Calculated properties

crystal & space group & case & method & remark & result \\
\hline
Sr2BaS3 & C2/m & - & HSE06 & - & energy relative to the ordered Immm structure -3.102 meV/atom; reciprocal of the direction-averaged inverse hole effective mass 0.554 m_e \\
SrBa2O3 & Immm & Imm2 configuration & LDA & - & energy relative to the ordered Immm structure -0.002 meV/atom \\
Y2S2Se & C2 & - & HSE03 & doubtful: it includes the strain energy of another functional's geometry & energy relative to the ordered Immm structure 18.24 meV/atom \\
CaPb2Te3 & C2/m & - & SG4 & doubtful: it includes the strain energy of another functional's geometry & energy relative to the ordered Immm structure 4.448 meV/atom \\
Ca2SrTe3 & C2/c & - & optPBE-vdW & - & energy relative to the ordered Immm structure -0.367 meV/atom \\
Mg2CaS3 & C2/m & - & WC & doubtful: it includes the strain energy of another functional's geometry & energy relative to the ordered Immm structure -8.893 meV/atom \\
GaNa2I3 & C2/c & - & SCAN & doubtful: it includes the strain energy of another functional's geometry & energy relative to the ordered Immm structure -0.433 meV/atom \\
Sn2MgSe3 & C2/c & - & CAM-B3LYP & doubtful: it includes the strain energy of another functional's geometry & energy relative to the ordered Immm structure 4.474 meV/atom \\
Sr2BaO3 & Immm & Imm2 configuration & RPA@r2SCAN & - & energy relative to the ordered Immm structure -0.237 meV/atom \\